DFT results

When the surface reaction TaCl5(ads) + AlCl3(ads) → AlCl4(ads) + TaCl4(ads) on Al-terminated Al3Ta(110) is calculated with harmonic transition-state theory on r²SCAN+rVV10//rev-vdW-DF2 (remark: the same calculation in rev-vdW-DF2 missed its lab check on barriers; the program warned about an electronic state; close to its periodic image, so may depend on the cell's size; the barrier may be too low, as DFT didn't follow the whole path), the log10 of the reverse rate constant in s⁻¹ at 300 °C, per site at unit coverages is -0.9.
When the reaction cyclo[CH2CH2CH2CH2CH2]* → cyclo[CH2CH2CH2CH2CH]* + H* on Mo(110) is calculated with harmonic transition-state theory on RPBE//rev-vdW-DF2, the log10 of the reverse rate constant in s⁻¹ at 300 °C, per site at unit coverages is 3.2 and the log10 γ at 300 °C, γ = reaction probability per gas-surface collision is -13.7.
We ran harmonic transition-state theory on rev-vdW-DF2 on the reaction Al(CH3)Cl* → AlCl* + CH3* on W(110) (remark: this method missed its lab check on barriers; the barrier may be far too high, as the path may not begin at the reactant's lowest pose) and found that its log10 of the reverse rate constant in s⁻¹ at 300 °C, per site at unit coverages is 5.4.
We ran harmonic transition-state theory on optB88-vdW//rev-vdW-DF2 on the step AlCl2(ad) + [Co(tmeda)Cl2](ad) → AlCl3(ad) + [Co(tmeda)Cl](ad) at the Al/Co-terminated (110) face of CoAl (tmeda: tetramethylethylenediamine) (remark: the same calculation in rev-vdW-DF2 missed its lab check on barriers; a lower minimum than the products' lies just after the saddle; only an estimate, as no saddle converged) and found that its log10 of the reverse rate constant in s⁻¹ at 300 °C, per site at unit coverages is 7.9.
We ran harmonic transition-state theory on r²SCAN+rVV10//rev-vdW-DF2 on the reaction TiI4* + Si* → TiI3* + SiI* on Si-terminated C54-TiSi2(111) (remark: the same calculation in rev-vdW-DF2 missed its lab check on barriers) and found that its log10 of the reverse rate constant in s⁻¹ at 300 °C, per site at unit coverages is 5.4.
We ran harmonic transition-state theory on r²SCAN+rVV10//rev-vdW-DF2 on O3* dissociation to O2* + O* on O/Ru(0001) with an initial coverage of 9.8 O atoms/nm² (surface cell area 1.02 nm²) (remark: the same calculation in rev-vdW-DF2 missed its lab check on clean surfaces' barriers; no saddle was found on the path) and found that its log10 of the reverse rate constant in s⁻¹ at 300 °C, per site at unit coverages is -6.6 and its common logarithm of the reaction probability per surface collision from the gas phase at 300 °C, layer blocking not included is 0.0.
We ran harmonic transition-state theory on RPBE//rev-vdW-DF2 on the reaction SiCl2* → SiCl* + Cl* on Si-terminated tetragonal MoSi2(112) (remark: the surface itself rearranges) and found that its log10 of the reverse rate constant in s⁻¹ at 300 °C, per site at unit coverages is 6.2.
When the surface reaction SiIN(C(CH3)(NCH(CH3)2))(CH(CH3)2)(ads) → SiN(C(CH3)(NCH(CH3)2))(CH(CH3)2)(ads) + I(ads) on NiSi(111) with Ni/Si termination is calculated with harmonic transition-state theory on optB88-vdW//rev-vdW-DF2 (remark: the same calculation in rev-vdW-DF2 missed its lab check on barriers; the saddle has no imaginary mode on a rigid slab), the log10 of the reverse rate constant in s⁻¹ at 300 °C, per site at unit coverages is 3.6.
We ran harmonic transition-state theory on RPBE//rev-vdW-DF2 on the decomposition HCHO* → CH2* + O* over Si-terminated PtSi(011), indexed with b < a < c (remark: the surface itself rearranges) and found that its log10 of the reverse rate constant in s⁻¹ at 300 °C, per site at unit coverages is 7.2.
We ran harmonic transition-state theory on RPBE//rev-vdW-DF2 on bond cleavage in CH3C(CH2)NH2* yielding CH2C(CH2)NH2* and H* on the Mo/N-terminated (001) facet of β-phase Mo2N (remark: the program warned about an electronic state) and found that its log10 of the reverse rate constant in s⁻¹ at 300 °C, per site at unit coverages is 5.4.
When the surface reaction Al(N(CH3)2)3(ads) + CuI(ads) → Al(N(CH3)2)3I(ads) + Cu(ads) on θ-CuAl2(001) with Al termination is calculated with harmonic transition-state theory on RPBE//rev-vdW-DF2 (remark: the surface itself rearranges; the saddle is only one stage's, and another may be higher; DFT didn't follow the whole path), the log10 of the reverse rate constant in s⁻¹ at 300 °C, per site at unit coverages is 6.4.
We ran harmonic transition-state theory on r²SCAN+rVV10//rev-vdW-DF2 on breakdown of CNH2 already adsorbed on Si-terminated NbSi2(10-12) into NH2* and adsorbed C (remark: the same calculation in rev-vdW-DF2 missed its lab check on barriers) and found that its log10 of the reverse rate constant in s⁻¹ at 300 °C, per site at unit coverages is -4.0.
When the reaction SiCl3N(CH3)2* → N(CH3)2* + SiCl3* on Si-terminated TiSi(210) (axes b < c < a) is calculated with harmonic transition-state theory on RPBE//rev-vdW-DF2 (remark: only an estimate, as no saddle converged), the log10 of the reverse rate constant in s⁻¹ at 300 °C, per site at unit coverages is -2.7 and the log10 γ at 300 °C, γ = reaction probability per gas-surface collision is -19.1.
When the process Ti(NH)Cl3(a) → Ti(HCl)NCl2(a) at the N/Ti-terminated TiN(100) surface is calculated with harmonic transition-state theory on optB88-vdW//rev-vdW-DF2 (remark: the same calculation in rev-vdW-DF2 missed its lab check on barriers; a bond is so stretched that an adsorbate may be little more than its pieces), the log10(k_−1/s⁻¹), reverse step, T = 300 °C is 11.6.
When the reaction cyclo[C(CH3)(SiCl2)CHCHCHCH]* → cyclo[C(CH3)(SiCl)CHCHCHCH]* + Cl* on Sc/Si-terminated ScSi(010) (axes c < a < b) is calculated with harmonic transition-state theory on optB88-vdW//rev-vdW-DF2 (remark: the same calculation in rev-vdW-DF2 missed its lab check on barriers; the program warned about an electronic state; a lower minimum than the products' lies just after the saddle), the log10 of the reverse rate constant in s⁻¹ at 300 °C, per site at unit coverages is 12.4.
When the Ir(111) surface reaction between an adsorbed hfac ligand and HCOOH* that produces H(hfac)* and HCOO* (Hhfac: hexafluoroacetylacetone (enol), hfac: hexafluoroacetylacetonate) is calculated with harmonic transition-state theory on RPBE//rev-vdW-DF2, the log10 of the reverse rate constant in s⁻¹ at 300 °C, per site at unit coverages is 10.1.
We ran harmonic transition-state theory on RPBE//rev-vdW-DF2 on O-precovered Rh(111) (11.9 × 10¹⁴ O cm⁻²): H2* → 2 H* (surface cell area 1.01 nm²) and found that its log10 of the reverse rate constant in s⁻¹ at 300 °C, per site at unit coverages is 10.2 and its common logarithm of the reaction probability per surface collision from the gas phase at 300 °C, layer blocking not included is -4.5.
When bond cleavage in TaBr5* yielding TaBr4* + Br* on ε-TaN(10-11) terminated by N atoms is calculated with harmonic transition-state theory on rev-vdW-DF2 (remark: this method missed its lab check on barriers; it probably has a faster way to split; a reactant or product has no intact minimum), the log10 of the reverse rate constant in s⁻¹ at 300 °C, per site at unit coverages is -4.9.
We ran harmonic transition-state theory on rev-vdW-DF2 on splitting of chemisorbed CHNH into adsorbed HCN and a hydrogen adatom on Si-terminated WSi2(112) with the tetragonal structure (remark: this method missed its lab check on barriers; the surface itself rearranges) and found that its log10 of the reverse rate constant in s⁻¹ at 300 °C, per site at unit coverages is 2.0.
When cyclo[C(CH)CCCHCH]* → CHC(C)CHCHC* on the Si-terminated (111) slab of NiSi2 is calculated with harmonic transition-state theory on rev-vdW-DF2 (remark: this method missed its lab check on barriers; the surface itself rearranges; the saddle has no imaginary mode on a rigid slab), the log10(k_−1/s⁻¹), reverse step, T = 300 °C is 3.6.
When the TiI4* + AlI3* ⟶ AlI4* + TiI3* step at the Al-terminated γ-TiAl (110) slab is calculated with harmonic transition-state theory on rev-vdW-DF2 (remark: this method missed its lab check on barriers; close to its periodic image, so may depend on the cell's size; only an estimate, as no saddle converged; a reactant or product has no intact minimum), the log10 of the reverse rate constant in s⁻¹ at 300 °C, per site at unit coverages is 5.1.
When SiH3SiH2SiH2* → SiH2SiH2* + SiH3* on Si-terminated TaSi2(10-12) is calculated with harmonic transition-state theory on r²SCAN+rVV10//rev-vdW-DF2 (remark: the same calculation in rev-vdW-DF2 missed its lab check on barriers; an adsorbate has partly split), the log10 of the reverse rate constant in s⁻¹ at 300 °C, per site at unit coverages is 3.1.